{"formula": "NaEu(C2O4)(SO3)·3H2O", "sg": "P-1", "case": "(110) surface, ending in O (out of OH2) over H, OS, O, 2 H (out of OH2) and H, from the bulk band edges", "xc": "HSE06", "electron affinity [eV]": 5.1}
{"formula": "Ta3S2", "sg": "I4/mmm", "xc": "r2SCAN+rVV10", "area-normalized exfoliation energy [meV Å⁻²]": 35.6, "exfoliation energy per atom [meV per atom]": 78, "monolayer density of states at the Fermi level [per eV per atom]": 0.32, "single-layer work function Φ [eV]": 3.90, "layer height h from lowest to highest nucleus [angstrom]": 5.31}
{"formula": "LiTaO2", "sg": "P63/mmc", "case": "(0001) surface, ending in half a plane of Li over O", "xc": "r²SCAN", "remark": "The ionisation energy lies outside the usual range, so it may be wrong", "surface energy [J/m²]": 1.1}
{"formula": "α-potassium erbium tungstate", "case": "(110) face, outermost layer O, subsurface 2 O, from the bulk band edges", "xc": "HSE06", "remark": "4f levels left out", "ionization potential [eV]": 8.0}
{"formula": "YSbSe3", "sg": "P21/m", "case": "Sb vacancy", "xc": "r2SCAN+rVV10 with HSE06 band edges", "ε(-2/-3) − Ev [eV]": 0.43, "Ec − ε(-2/-3) [eV]": 0.91}
{"formula": "C8H6Cl2O4", "sg": "No. 62", "case": "C vacancy (V_C), site 8d at 0.01 0.59 0.71, in equilibrium with the phases into which the crystal would decompose", "xc": "r2SCAN+rVV10 with HSE06 band edges", "defect formation energy at mid-gap [eV]": -0.02}
{"formula": "monoclinic zirconium dioxide", "sg": "No. 14", "case": "Mo at an interstitial site (Mo_i)", "xc": "HSE06", "remark": "further charges may be stable", "zero-phonon line for hole capture in charge state +2 [eV]": 2.88, "reorganisation energy λ for hole capture by a centre of charge +2 [eV]": 1.08, "luminescence peak if a centre of charge +2 captures a hole radiatively [eV]": 1.81, "emission linewidth at 300 K for hole capture by the +2 charge state [eV]": 0.67}
{"formula": "BaGa4O7", "sg": "No. 31", "case": "self-trapped hole (STH)", "xc": "r²SCAN", "polaron stabilization energy [eV]": 0.92, "Et − Ev [eV]": 2.14, "lattice distortion energy [eV]": 1.22, "hopping barrier [eV]": 0.41}